[hybrid DFT (HSE06)] MoS2, two-dimensional (2D) nanosheet: computed smallest direct gap = 2.155 eV